formula & symmetry & system & theory & remark & effective mass of electrons [m_e] \\
\hline
Sb$_{2}$S$_{3}$ & No. 167 & under 1 GPa pressure & GGA-PBEsol & doubtful: it relaxed to a cell whose proportions differ from the given one's by over 8% & 0.20 \\
M'-YTaO4 & P2/c & +2.4% shear strain between [010] and [001] & MGGAC & - & 1.80 \\
Cs2InBiBr6 & Fm-3m & +1% biaxial strain in the (001) plane & HSE & - & 0.20 \\
C$_{6}$H$_{18}$Si$_{2}$Te & No. 15 & - & rVV10 & - & 0.50 \\
monoclinic CdSiO$_{3}$ & - & uniaxially strained by +1% along [010] & GGA-PBEsol & - & 0.37 \\
CdHg$_{3}$Mg$_{4}$S$_{2}$Se$_{6}$ & No. 8 & uniaxially strained by -1% along [010] & GGA-PBEsol & doubtful: the gap is so narrow that the bands may be inverted & 0.06 \\
SrCaPb$_{2}$Se$_{4}$ & No. 74 & - & r²SCAN & doubtful & 0.28 \\
Sr$_{2}$CaSe$_{3}$ & No. 63 & +1.12% shear, axes [001] and [010] & r²SCAN & doubtful & 0.55 \\